C15H10BrClO2S (P-1, No. 2) was studied in HSE06, where its calculated Eg equals 4.33 eV. Within r²SCAN+U, AlFeMg14O16 (Pmmm, No. 47) is found to have an incompressibility of 167 GPa. Within r²SCAN, InRbP2O7 (P21/c, No. 14) is found to have an average Bader charge of Rb of 0.90 e, an average Bader charge of In of 2.16 e, an average Bader charge of P of 3.88 e and an average Bader charge of O of -1.55 e. Li (Im-3m) was studied in r²SCAN, where its spectral reflectance R(λ) at 450 nm equals 96 %, its spectral reflectance R(λ) at 550 nm equals 97 %, its spectral reflectance R(λ) at 633 nm equals 97 % and its spectral reflectance R(λ) at 650 nm equals 97 %. AgMg4Sc5 (P4/mmm, No. 123) was studied in r²SCAN, where its spectral reflectance R(λ) at 450 nm equals 54 %, its spectral reflectance R(λ) at 550 nm equals 55 %, its spectral reflectance R(λ) at 633 nm equals 55 % and its spectral reflectance R(λ) at 650 nm equals 55 %. α-Dy was studied in r²SCAN, where its real part of the dielectric constant at a wavelength of 633 nm equals 0.48 and its imaginary part of the dielectric constant at a wavelength of 633 nm equals 20. V4LaSr3O12 (I4/m, No. 87) was studied in r²SCAN+U, where its magnetic moment equals 0.00 Bohr magnetons per atom. NaBaPt2Pb4 (Amm2) was studied in r²SCAN, where its Pb 6p PDOS per atom integrated over occupied states equals 2.7 and its band center ε_6p − EF of occupied Pb states equals -2.61 eV.